Computed values

HSE gives K₂TaNbO₆ (Fm3̄m) (remark: doubtful: it includes the strain energy of another functional's geometry) a formation energy of -2.70 eV per atom.
PET-OMat-S (machine-learned potential) predicts that LuFeSi (P6̄2m) has a formation energy of -0.54 eV per atom.
PET-OMat-S (machine-learned potential) gives CaEuMg4Cu4 (P-1) a formation energy of -0.11 eV per atom.
RPA@r2SCAN predicts that AlSbSiS (P3m1) has a formation energy of -0.49 eV per atom.